compound & space group & case & method & remark & result \\
\hline
Cu$_{3}$CS$_{4}$ & No. 121 & under uniaxial strain of -1% in the [001] direction & r²SCAN+D3(BJ)-ATM & doubtful: the average over energy may be far from the value at the Fermi level itself, and can even change the other way & density of states within about 0.2 eV of the Fermi level 0.620 states/eV per atom \\
CuBaPS$_{4}$ & No. 82 & - & DFT-HSE06 & doubtful & hole mass (harmonic mean over directions) 2.545 m_e \\